Task: estimate the PBEsol result for Cd2SSe (100) (Pmmn) (thickness t = 3.9 Å).
Answer: conduction band minimum below the vacuum level 4.32 eV

Task: estimate the HSE06 result for CdHg7Te8 (Cm).
Answer: calculated energy of the lowest unoccupied state relative to the highest occupied state 0.000 eV

Task: estimate the PET-OMat-S (machine-learned potential) result for a neutral I vacancy (site 1 of 3) in Na4AgI5 (R-3m) (30-atom cell, from the pure elements).
Answer: E_f 2.85 eV

Task: estimate the PET-OMat-S (machine-learned potential) result for Cd2S2Te3Zn3 (11-20) (R3m) (thickness t = 6.3 Å).
Answer: surface formation energy 0.21 J/m2